Calculations on hexagonal Sr₃(BO₃)As (space group P6₃/mmc, No. 194) (temperature: 900, bands: hse06, carriers: holes, doping: 19) with AMSET without the carriers' screening of phonons (r2SCAN's bands fitted to HSE06's, without spin-orbit coupling) yield a mobility of holes at 900 K by AMSET of 1 cm²/(V s), a mobility of holes at 900 K by AMSET along the second-best axis of 0.0 cm²/(V s), a share of polar phonons in the pure crystal's scattering of holes at 900 K of 94 %, a rate at which polar phonons scatter holes in the pure crystal at 900 K of 1001.7 per ps, a mobility with 10¹⁹ holes per cm³ at 900 K by AMSET of 1 cm²/(V s) and a conductivity with 10¹⁹ holes per cm³ at 900 K by AMSET of 2 S/cm.
With r2SCAN+rVV10, we obtain for rhombohedral ScInTe₂ (space group R3̄m, No. 166) a formation energy of -1.0 eV per atom.